DFT results

compound; case; functional; remark; defect level (+4/+3) above EV of a-In3GaZn2O8 [eV]; defect level (+3/0) above EV of a-In3GaZn2O8 [eV]
O vacancy with added N near the amorphous HfO2/amorphous In3GaZn2O8 interface; z = 0.5 Å into amorphous In3GaZn2O8, with z = 0 at interface 1; HISS; "one site in one model; includes a wider rearrangement of the stack; the same calculation in HSE06 missed its lab check"; 1.86; 1.91